Simulation summary

Compound, System, Method, Remark, Transition level above valence band of monoclinic HfO2 (+2/0) [eV]
O vacancy near the interface of monoclinic HfO2(001) on amorphous SiO2, 6.2 Å into the a-SiO2 from interface 1, HSE, one site in one model; includes a wider rearrangement of the stack; this method missed its lab check, 3.73